Computed values

Q: What does r2SCAN give for the (010) surface of Pd11Au2Hg2InSb2 [Cmmm]?
A: The work function is 4.52 eV.